Crystal & System & Method & Remark & Result \\
\hline
clean (110) surface of molybdenum & Mo atom (in F4Mo; bonded to 4 F, and to Mo of the surface) of reacted MoF6 (split into F4Mo (on Mo) and 2 × F (on Mo)), coverage 0.89 × 10¹⁴ cm⁻² & r²SCAN+rVV10 & other products may be lower & shortest Mo–F bond 1.87 Å; length of the longest molybdenum–fluorine bond 2.01 Å; length of the Mo–Mo bond to the surface 2.46 Å; vertical position with respect to the top non-H surface atom prior to adsorption 2.1 Å \\
pristine (0001) facet of α-phase Al₂O₃ & Mo atom (in F5Mo; bonded to 5 F, and to 3 O of the surface) of the adsorbed product of the step MoF6 → MoF5* + F*, coverage 0.73 × 10¹⁴ cm⁻² & r²SCAN+rVV10 & the product may have lower forms & shortest Mo–F bond 1.84 Å; length of the longest molybdenum–fluorine bond 2.19 Å; d_min(Mo_ads–O_surf) 1.81 Å; d_max(Mo–O) to the surface 2.29 Å; vertical position with respect to the top non-H surface atom prior to adsorption 1.3 Å \\
Ir(111) with a quarter monolayer of O adsorbed at fcc hollows in a (2×2) pattern & Mo atom (bonded to 6 F, and to O of the surface) of intact adsorbed MoF6, coverage 0.98 × 10¹⁴ cm⁻² & r²SCAN+rVV10 & partly dissociated, with a bond stretched by over 18%; a bond of the surface opens & shortest Mo–F bond 1.84 Å; length of the longest molybdenum–fluorine bond 2.25 Å; Mo–O(surf) bond length 1.77 Å; vertical position with respect to the top non-H surface atom prior to adsorption 2.2 Å \\
clean (111) surface of rhodium & Mo atom (in F5Mo; bonded to 5 F, and to Rh of the surface) of the adsorbed product of the step MoF6 → MoF5* + F*, coverage 1.01 × 10¹⁴ cm⁻² & r²SCAN+rVV10 & the product may have lower forms & shortest Mo–F bond 1.84 Å; length of the longest molybdenum–fluorine bond 2.04 Å; Mo–Rh(surf) bond length 2.25 Å; vertical position with respect to the top non-H surface atom prior to adsorption 2.2 Å \\
clean (110) surface of tungsten & Mo atom (in F4Mo; bonded to 4 F, and to W of the surface) of reacted MoF6 (split into F4Mo (on W) and 2 × F (on W)), coverage 0.88 × 10¹⁴ cm⁻² & r²SCAN+rVV10 & other products may be lower & shortest Mo–F bond 1.88 Å; length of the longest molybdenum–fluorine bond 2.05 Å; Mo–W(surf) bond length 2.49 Å; vertical position with respect to the top non-H surface atom prior to adsorption 2.1 Å \\
bare TiN(100) surface & Mo atom (in F5Mo; bonded to 5 F, and to N of the surface) of the adsorbed product of the step MoF6 → MoF5* + F*, coverage 0.86 × 10¹⁴ cm⁻² & r²SCAN+rVV10 & the program warned about the relaxation's electronic state; may be in another magnetic state; the product may have lower forms & shortest Mo–F bond 1.89 Å; length of the longest molybdenum–fluorine bond 2.06 Å; Mo–N(surf) bond length 2.11 Å; vertical position with respect to the top non-H surface atom prior to adsorption 2.1 Å \\